1. clean 2×1-reconstructed Si(001) surface, band of the bend of GeH bonded to three Si (2 modes per cell) at the reacting site after the step PH3(g) → PH2* + H* (at the two atoms of one dimer (bare Si and bare Ge)), A_cell = 2.4 nm²: rev-vdW-DF2 (remark: not checked against measurements; the product may have lower forms) infrared intensity I⊥ (per cell, field perpendicular to the surface plane) 0.2 km/mol